First-principles data

CsCl-type CaPd in Pm-3m, No. 221, (211) facet by r²SCAN+rVV10 => specific surface energy 1.05 J m⁻²
potassium gold sulfide (KAuS) in Cmcm, No. 63, (100) facet by r²SCAN+rVV10 => specific surface energy 0.33 J m⁻²
HfInB in P-3m1, (0001) surface by r²SCAN => specific surface energy 0.36 J m⁻²
Li-La-Sn compound LiLaSn in F-43m, No. 216, (111) facet by GGA-PBE (remark: may be polar) => specific surface energy 0.63 J m⁻²
melilite-type Sr2ZnSi2O7, (001) facet, another cut by r²SCAN (remark: may be polar) => specific surface energy 2.39 J m⁻²
CsCaRh4Ge4 in P4/mmm, (001) surface, another cut by r²SCAN => specific surface energy 0.51 J m⁻²
bismuth rhodium sulfide (BiRhS) in P2_13, No. 198, (110) facet by r²SCAN+rVV10 => specific surface energy 1.30 J m⁻²
lithium barium magnesium silicide (LiBa2MgSi2) in P-4m2, No. 115, (001) facet by GGA-PBE => specific surface energy 0.25 J m⁻²
La3Mg3Ni2Al in P-62m, (11-21) surface, no spin by r²SCAN => specific surface energy 0.91 J m⁻²
B2 ScZn in Pm-3m, (211) surface by GGA-PBE => specific surface energy 1.40 J m⁻²
ε-FeSi in P213, (110) surface by r²SCAN => specific surface energy 2.08 J m⁻²
sodium hafnium phosphide (NaHf3P4) in R-3m, No. 166, (0001) facet, another cut by r²SCAN => specific surface energy 0.92 J m⁻²
barium calcium aluminum silicide (Ba2CaAl2Si2) in Immm, No. 71, (010) facet by GGA-PBE => specific surface energy 0.23 J m⁻²
calcium lutetium copper silicide (CaLu2Cu3Si3) in P-6m2, No. 187, (0001) facet by r²SCAN => specific surface energy 1.18 J m⁻²
Zr2N2Se in P6_3/mmc, No. 194, (10-10) facet by r²SCAN+rVV10 => specific surface energy 1.32 J m⁻²
Nd4N2Se3 in C2/m, No. 12, (20-3) facet by r²SCAN => specific surface energy 0.75 J m⁻²
actinium indium telluride (AcInTe2) in Fm-3m, No. 225, (110) facet by r²SCAN+rVV10 => specific surface energy 0.53 J m⁻²
RhPtGe in Pnma, (001) surface by r²SCAN => specific surface energy 1.78 J m⁻²
MgPt2Sb in Fm-3m, (110) surface by r²SCAN => specific surface energy 0.68 J m⁻²
NePt3O4 in Pm-3n, No. 223, (100) facet by r²SCAN+rVV10 => specific surface energy 2.17 J m⁻²
hafnium gallium antimonide (Hf2GaSb3) in P-4m2, No. 115, (111) facet by r²SCAN => specific surface energy 1.04 J m⁻²
LiYSn in F-43m, (111) surface, another cut by GGA-PBE => specific surface energy 1.23 J m⁻²
Ba3NPo in Pm-3m, (211) surface by r²SCAN+rVV10 => specific surface energy 0.31 J m⁻²
Nb-Au compound NbAu2 in P6/mmm, No. 191, (10-10) facet by r²SCAN => specific surface energy 1.86 J m⁻²